{"formula": "sapphire (aluminium oxide)", "case": "Nb atom occupying an Al lattice site (NbAl), charge +1, spin 1/2, about C1 symmetry, nucleus: O with 3 Al at 1.86 to 1.99 Å and 1 Nb at 2.01 Å, 2.01 Å from the atom with the most spin", "xc": "HSE06 hybrid DFT", "remark": "the sign means little, as η is near 1", "quadrupole coupling eQVzz/h of ¹⁷O [MHz]": 2.57, "field-gradient asymmetry η": 0.93}
{"formula": "baddeleyite-type hafnium dioxide", "case": "La–W defect pair (LaHf–WHf), charge -1, spin 1, about C1 symmetry, nucleus: O with 2 Hf at 2.05 to 2.09 Å and 1 W at 2.08 Å, 2.08 Å from the atom with the most spin", "xc": "r²SCAN on HSE06 geometries", "quadrupole coupling eQVzz/h of ¹⁷O [MHz]": -2.89, "net spin on the atom (in its Voronoi cell) [electrons]": 0.080}
{"formula": "monoclinic zirconium oxide", "sg": "P2_1/c", "case": "Cl–Mg defect pair (ClO–MgZr), charge 0, spin 1/2, on the O site with 3 Zr at a mean 2.09 Å, about C1 symmetry, nucleus: O with 3 Zr at 2.06 to 2.17 Å, 2.56 Å from the atom with the most spin", "xc": "DD-PBE0 on HSE06 geometries", "remark": "this charge is never the stable one; the sign means little, as η is near 1", "quadrupole coupling eQVzz/h of ¹⁷O [MHz]": 1.05}